Computed values

Bi2Sb2Se3 (#166), temperature: 300, doping: 20 by r²SCAN → two-signed thermoelectric power at T = 300 K 0 uV/K